Compound, Symmetry, Method, Remark, Result
IrMnO4, No. 4, r²SCAN+D3(BJ), doubtful; without LO-TO splitting, highest-frequency Γ mode without LO–TO splitting 584 cm^-1
HfOTi3, No. 221, LDA, -, ΔE_f -1.29 eV per atom